Computed values

ScInGaN<sub>3</sub> (No. 156), Si dopant on a Ga site, 1 in every 4 substituted by PBEsol -> ΔE<sub>sub</sub> 0.18 eV
CuPtAl<sub>6</sub> (No. 123) by PBE -> atomic volume 15.2 A^3/atom